Calculated properties

We ran HSE06 on r2SCAN geometries on an In atom (bonded to 5 O; 3.70 Å from the defect) at an O vacancy holding two H (charge 0; as two H on metals; the missing O was bonded to 3 Zn; nearest metals Zn at 1.6 Å, Zn at 2.1 Å, Zn at 2.3 Å, Zn at 3.1 Å and In at 3.7 Å) in amorphous InGaZnO4 (cooled at 270 K/ps) (remark: such values missed their lab check, which had only other elements; a learned potential made the glass) and found that its ¹¹⁵In NQCC (C_Q) is -162 MHz.